Q: What does GGA-PBEsol give for a (11-20)-oriented surface of TiNb2Ru3 in No. 164 (t_film = 4.4 Å)?
A: The DOS near EF (about ±0.2 eV) is 0.843 states/eV per atom.

Q: What does GGA-PBEsol give for a (1 0 0)-oriented surface of Rh5Pt2 in No. 139 (t_film = 6.7 Å)?
A: The DOS near EF (about ±0.2 eV) is 1.744 states/eV per atom.

Q: What does r²SCAN give for the (0001) surface of CoCu in R-3m (16.4 Å film)?
A: The DOS near EF (about ±0.2 eV) is 0.556 states/eV per atom, the spin polarization ratio near the Fermi energy is -48.16 % and the highest spin moment of any atom is 1.889 Bohr magnetons.

Task: estimate the HSE12s result for a (1 1 0)-oriented surface of TaAu4 in No. 139 (t_film = 8.2 Å).
Answer: DOS near EF (about ±0.2 eV) 0.464 states/eV per atom

Q: What does SG4 give for Y3PdZn2 in No. 123?
A: The DOS near EF (about ±0.2 eV) is 0.698 states/eV per atom.

Q: What does LDA give for Na6MgSn2 in No. 12?
A: The DOS near EF (about ±0.2 eV) is 0.128 states/eV per atom.

Q: What does HSE give for TiIrCuAl in No. 216?
A: The DOS near EF (about ±0.2 eV) is 0.644 states/eV per atom and the Fermi velocity averaged over the Fermi surface is 3.655 10⁵ m/s.

Q: What does TM give for a (0 1 0)-oriented surface of TaV2N in No. 12 (t_film = 4.4 Å)?
A: The DOS near EF (about ±0.2 eV) is 1.030 states/eV per atom.

Q: What does OFR2 give for a (0 1 0)-oriented surface of Rh5Si3 in No. 55 (t_film = 15.2 Å)?
A: The DOS near EF (about ±0.2 eV) is 0.574 states/eV per atom.

Task: estimate the SCAN+rVV10 result for an ultrathin sheet of PtTa2S6 in No. 12 (2-layer slab).
Answer: DOS near EF (about ±0.2 eV) 0.114 states/eV per atom

Q: What does LDA give for a (1 1 0)-oriented surface of Ru4Rh5 in No. 139 (t_film = 11.3 Å)?
A: The DOS near EF (about ±0.2 eV) is 1.315 states/eV per atom.

Q: What does r²SCAN+SOC give for a (1 0 0)-oriented surface of SrRuGe3 in No. 107 (t_film = 8.9 Å)?
A: The DOS near EF (about ±0.2 eV) is 0.628 states/eV per atom.

Q: What does r²SCAN+rVV10 give for a (1 1 0)-oriented surface of Ti4Co5Ag in No. 123 (t_film = 4.2 Å)?
A: The DOS near EF (about ±0.2 eV) is 0.979 states/eV per atom.

Q: What does r²SCAN+SOC give for the (10-10) surface of Au5CuSn6 in P-31m (6.4 Å film)?
A: The DOS near EF (about ±0.2 eV) is 0.530 states/eV per atom.

Q: What does HSE give for a (1 0 0)-oriented surface of V2PtSi2 in No. 127 (t_film = 12.4 Å)?
A: The DOS near EF (about ±0.2 eV) is 0.267 states/eV per atom, the spin polarization ratio near the Fermi energy is -5.42 % and the highest spin moment of any atom is 2.283 Bohr magnetons.

Q: What does r²SCAN+D3(BJ) give for a sheet of PtSnV2Se8 in C2/m (2 layers) (remark: doubtful: the cells may differ in a second way, such as a distortion that only some of them made, so their differences needn't come from the stated change)?
A: The DOS near EF (about ±0.2 eV) is 0.388 states/eV per atom, the spin polarization ratio near the Fermi energy is 83.80 % and the highest spin moment of any atom is 1.355 Bohr magnetons.

Q: What does HSE give for the (10-10) surface of Zr2MoB6 in P6/mmm (13.9 Å film)?
A: The DOS near EF (about ±0.2 eV) is 0.220 states/eV per atom.

Task: estimate the HSE result for the (100) surface of La3Al2Sn2 in Immm (6.6 Å film).
Answer: DOS near EF (about ±0.2 eV) 0.727 states/eV per atom

Task: estimate the GGA-PBEsol result for Sc4GaC2Bi in No. 187.
Answer: DOS near EF (about ±0.2 eV) 0.394 states/eV per atom, G_VRH 58.08 GPa, Young's modulus (Voigt–Reuss–Hill average) 144.9 GPa, elastic tensor component C11 192.0 GPa, elastic tensor component C12 66.83 GPa and elastic tensor component C13 44.80 GPa

Q: What does r²SCAN+SOC give for a (0 0 1)-oriented surface of Pt2Cu in No. 139 (t_film = 5.6 Å)?
A: The DOS near EF (about ±0.2 eV) is 1.627 states/eV per atom.

Task: estimate the HSE result for a (1 1 0)-oriented surface of Hf2TaAu in No. 123 (t_film = 9.5 Å).
Answer: DOS near EF (about ±0.2 eV) 0.469 states/eV per atom

Task: estimate the GGA-PBEsol result for a (10-10)-oriented surface of Sc3Pd2Cu in No. 164 (t_film = 11.9 Å).
Answer: DOS near EF (about ±0.2 eV) 0.752 states/eV per atom

Task: estimate the LDA result for the (110) surface of YRuRhSn in F-43m (4.6 Å film) (remark: doubtful).
Answer: DOS near EF (about ±0.2 eV) 0.803 states/eV per atom

Q: What does GGA-PBEsol give for a (1 0 0)-oriented surface of stannite Cu2FeSnS4 (t_film = 8.1 Å) (remark: not the ground state)?
A: The DOS near EF (about ±0.2 eV) is 0.585 states/eV per atom, the spin polarization ratio near the Fermi energy is -0.41 % and the highest spin moment of any atom is 2.941 Bohr magnetons.

Q: What does v2-sregTM give for the (100) surface of CaPd2GeSi in I4mm (8.4 Å film)?
A: The DOS near EF (about ±0.2 eV) is 0.568 states/eV per atom.

Task: estimate the r²SCAN result for a (1 1 0)-oriented surface of ZrAg2In in No. 99 (t_film = 9.0 Å).
Answer: DOS near EF (about ±0.2 eV) 0.773 states/eV per atom

Task: estimate the HSE12 result for a (1 0 0)-oriented surface of Ti5Cu in No. 65 (t_film = 4.0 Å).
Answer: DOS near EF (about ±0.2 eV) 0.558 states/eV per atom

Task: estimate the LDA result for a (10-10)-oriented surface of Y3CuAl3Ge2 in No. 189 (t_film = 6.0 Å).
Answer: DOS near EF (about ±0.2 eV) 0.344 states/eV per atom

Q: What does r²SCAN+rVV10 give for HfRhNiZn in No. 119?
A: The DOS near EF (about ±0.2 eV) is 0.316 states/eV per atom and the Fermi velocity averaged over the Fermi surface is 6.203 10⁵ m/s.

Task: estimate the HSEsol result for AuSn2Sb in No. 166.
Answer: DOS near EF (about ±0.2 eV) 0.353 states/eV per atom and Fermi velocity averaged over the Fermi surface 11.54 10⁵ m/s

Task: estimate the LDA result for an ultrathin sheet of Nb2TiSe6 in No. 12 (1 ML).
Answer: DOS near EF (about ±0.2 eV) 0.630 states/eV per atom

Q: What does HSE give for Mg2HfZn3 in No. 123?
A: The DOS near EF (about ±0.2 eV) is 0.310 states/eV per atom.